Simulation summary

Formula, Space group, System, Theory, Remark, Result, experiment
α-tin(001) slab, #227, 14.9 Å film with H-terminated surfaces, DFT (LDA), -, E_vac − E_VBM 4.70 eV, -
B33 ZrNi, Cmcm, "(010) surface, 5.0 Å film", EAM (force field), -, surface energy σ 2.04 J/m2, -
rock-salt TiN, Fm-3m, "(001) surface, 10.6 Å film", DFT (r2SCAN), doubtful: it includes the strain energy of another functional's geometry, surface energy σ 1.49 J/m2, -
Janus SnSSe, #156, "two-dimensional (2D) nanosheet, 2-layer slab", PBE0@PBE, -, theoretical Eg^dir 2.578 eV, -
rock-salt niobium carbide, -, -, PET-OMat-S (machine-learned potential), -, compression modulus 284 GPa, bulk modulus = 300 GPa (ultrasonic)
ZnBi2O6, Pmn21, -, MACE-MPA-0 (machine-learned potential), -, formation enthalpy -1.00 eV/atom, -
SrBiS2F, -, two-dimensional (2D) nanosheet, hybrid DFT (HSE06), -, EA 4.18 eV, -
zinc-blende BeS, F-43m, "(110) surface, 10.3 Å film", HSE06@PBE, -, theoretical band gap 3.95 eV, bulk BeS (F-43m): band gap = 5.5 eV
rhombohedral ordered Ta0.25Nb0.75Co2, #160, "Fe_Co defect (site 1 of 4), 12.5% Fe doping", DFT-PBEsol, -, average DOS within approximately ±0.4 eV of the Fermi level 1.464 states/eV per atom; DOS spin polarization near EF -5.65 %; net spin magnetisation per cell 2.147 Bohr magnetons; maximum site-projected spin moment 1.096 Bohr magnetons, -
cubic TiNi2Al, #225, -, PET-OMat-S (machine-learned potential), -, volume 12.7 A^3/atom, -
monoclinic TiSnS2Se2, #8, "two-dimensional (2D) nanosheet, 2-layer slab", DFT (LDA), doubtful, work function Φ 6.11 eV, -
wurtzite magnesium telluride(10-10) slab, #186, 12.0 Å thick film, r²SCAN+D3(BJ), -, E_vac − E_VBM 6.10 eV, -